Computed values

Calculations on rhombohedral Hf2V3N5 (R-3m) (+1.6% biaxial strain in the (0001) plane) with PBEsol (remark: doubtful) yield an energy relative to the unstrained cell of 7.472 meV/atom. Calculations on rhombohedral ordered PbS0.5Se0.5 (R-3m) (+1.5% biaxial strain in the (0001) plane, other dimensions held) with PW91 yield an energy relative to the unstrained cell of 4.200 meV/atom and a mean in-plane stress, positive in tension of 1.596 GPa. Calculations on tetragonal Mn2CoNi (P4/mmm) (+2.4% shear strain between [100] and [001]) with MEAM (force field) (remark: doubtful: it relaxed to a cell whose proportions differ from the given one's by over 8%) yield an energy relative to the unstrained cell of 1.847 meV/atom and a shear stress of 2.139 GPa. With EAM (force field), we obtain for orthorhombic WMo2 (Fmmm) (+1% biaxial strain in the (100) plane) an energy relative to the unstrained cell of 5.123 meV/atom and a mean in-plane stress, positive in tension of 5.156 GPa. With PBEsol, we obtain for hexagonal Ti5Ge3 (P6_3/mcm) (-3% biaxial strain in the (11-20) plane) (remark: doubtful) an energy relative to the unstrained cell of 27.98 meV/atom. Calculations on tetragonal CsAuCl3 perovskite (I4/mmm) (+0.8% uniaxial strain along [001]) with MACE-MPA-0+D3(BJ) (machine-learned potential) yield an energy relative to the unstrained cell of 0.244 meV/atom and a uniaxial stress, positive in tension of 0.316 GPa. With SevenNet-l3i5 (machine-learned potential), we obtain for orthorhombic Si2GeO6 (C222) (+2.25% biaxial strain in the (001) plane) an energy relative to the unstrained cell of 5.400 meV/atom and a mean in-plane stress, positive in tension of 2.596 GPa. Calculations on Cs2Pb2Br3Cl3 (R-3m) (+1% biaxial strain in the (0001) plane) with rev-vdW-DF2 yield an energy relative to the unstrained cell of 0.556 meV/atom and a mean in-plane stress, positive in tension of 0.223 GPa. Calculations on rhombohedral Ag (R-3m) (-1.5% uniaxial strain along [1-100]) with r2SCAN (remark: doubtful) yield an energy relative to the unstrained cell of 1.190 meV/atom. Calculations on trigonal MoSSe (P-3m1) (-1.5% biaxial strain in the (0001) plane) with PBE+D3(BJ) yield an energy relative to the unstrained cell of 6.973 meV/atom and a mean in-plane stress, positive in tension of -3.961 GPa. With optB88-vdW, we obtain for rhombohedral Ge2BiSbTe5 (R3m) (+3% shear strain between [11-20] and [0001]) an energy relative to the unstrained cell of 0.870 meV/atom and a shear stress of 0.260 GPa. Calculations on rhombohedral ordered Ge0.9Si0.1 (R3m) (-1.5% biaxial strain in the (10-10) plane) with Tersoff (force field) yield an energy relative to the unstrained cell of 5.754 meV/atom and a mean in-plane stress, positive in tension of -2.815 GPa. Calculations on trigonal ordered Ga0.5Al0.5N (P3m1) (-1% biaxial strain in the (0001) plane) with revTPSS (remark: doubtful: it includes the strain energy of another functional's geometry) yield an energy relative to the unstrained cell of 5.294 meV/atom. Calculations on tetragonal PtHg2 (P4/mmm) (+1.5% uniaxial strain along [110]) with PET-MAD-S 1.6 (machine-learned potential) yield an energy relative to the unstrained cell of 0.538 meV/atom and a uniaxial stress, positive in tension of 0.537 GPa. With r²SCAN+D3(BJ)-ATM, we obtain for SiGe5N8 (Pm) (+1.5% uniaxial strain along [001], other dimensions held) an energy relative to the unstrained cell of 2.799 meV/atom and a uniaxial stress, positive in tension of 4.995 GPa. With GFN1-xTB (tight binding), we obtain for fluorite-type CoSi2 (Fm-3m) (+1% uniaxial strain along [111]) an energy relative to the unstrained cell of 0.597 meV/atom and a uniaxial stress, positive in tension of 1.377 GPa. With r2SCAN, we obtain for monoclinic CsLuC2O6 (C2/c) (-2% uniaxial strain along [100]) an energy relative to the unstrained cell of 0.908 meV/atom and a uniaxial stress, positive in tension of -0.725 GPa. Calculations on rock-salt ScN (Fm-3m) (+3.38% shear strain between [110] and [001]) with PET-OMat-S (machine-learned potential) yield an energy relative to the unstrained cell of 6.645 meV/atom and a shear stress of 5.472 GPa. Calculations on monoclinic Ta2Nb4CN2 (C2) (-1% uniaxial strain along [001]) with PET-OMat-S (machine-learned potential) yield an energy relative to the unstrained cell of 1.131 meV/atom and a uniaxial stress, positive in tension of -2.635 GPa. Calculations on tetragonal Ba2SnPbO6 (P4/mmm) (-1% biaxial strain in the (100) plane) with PBEsol yield an energy relative to the unstrained cell of 2.911 meV/atom and a mean in-plane stress, positive in tension of -3.023 GPa. Calculations on zinc-blende ZnS (F-43m) (+1.5% shear strain between [001] and [110]) with Stillinger-Weber (force field) yield an energy relative to the unstrained cell of 0.329 meV/atom and a shear stress of 0.360 GPa. Calculations on GeSi3O8 (C2) (-1.6% biaxial strain in the (100) plane) with MACE-MPA-0 (machine-learned potential) yield an energy relative to the unstrained cell of 1.035 meV/atom and a mean in-plane stress, positive in tension of -0.664 GPa. Calculations on trigonal ordered ZnSe0.5Te0.5 (P3m1) (-1.5% biaxial strain in the (11-20) plane) with Stillinger-Weber (force field) yield an energy relative to the unstrained cell of 4.614 meV/atom and a mean in-plane stress, positive in tension of -1.936 GPa. Calculations on T1-phase NaNbO3 (-1.5% biaxial strain in the (001) plane) with PBEsol yield an energy relative to the unstrained cell of 5.028 meV/atom and a mean in-plane stress, positive in tension of -4.269 GPa. Calculations on orthorhombic Y4HfZrO10 (Amm2) (+0.75% biaxial strain in the (100) plane) with SevenNet-0 (machine-learned potential) yield an energy relative to the unstrained cell of 1.472 meV/atom and a mean in-plane stress, positive in tension of 1.957 GPa. Calculations on rhombohedral Ni3TeO6 (R3) (-3% biaxial strain in the (0001) plane) with MACE-MPA-0 (machine-learned potential) yield an energy relative to the unstrained cell of 21.92 meV/atom and a mean in-plane stress, positive in tension of -11.40 GPa. Calculations on orthorhombic In2GaAlSb4 (Pmm2) (+1.5% uniaxial strain along [010]) with PBEsol yield an energy relative to the unstrained cell of 1.307 meV/atom and a uniaxial stress, positive in tension of 0.888 GPa. With MACE-MPA-0 (machine-learned potential), we obtain for VAlO3 (R-3) (-4.5% biaxial strain in the (0001) plane, other dimensions held) an energy relative to the unstrained cell of 76.16 meV/atom and a mean in-plane stress, positive in tension of -30.97 GPa. Calculations on HfZr (P-6m2) (+3% biaxial strain in the (0001) plane, other dimensions held) with PET-OMat-S (machine-learned potential) yield an energy relative to the unstrained cell of 27.67 meV/atom and a mean in-plane stress, positive in tension of 6.144 GPa. With PET-OMat-S+D3(BJ) (machine-learned potential), we obtain for orthorhombic AuSi2N3 (Cmc2_1) (+2.4% biaxial strain in the (100) plane) an energy relative to the unstrained cell of 14.06 meV/atom and a mean in-plane stress, positive in tension of 8.351 GPa. With MACE-MPA-0 (machine-learned potential), we obtain for trigonal Tl2As2SnS6 (P-3) (+1.5% uniaxial strain along [0001], other dimensions held) an energy relative to the unstrained cell of 0.660 meV/atom and a uniaxial stress, positive in tension of 0.498 GPa. With PBE, we obtain for orthorhombic PbHg2ZnTe4 (Pmm2) (+0.5% biaxial strain in the (001) plane) an energy relative to the unstrained cell of 0.163 meV/atom and a mean in-plane stress, positive in tension of 0.126 GPa.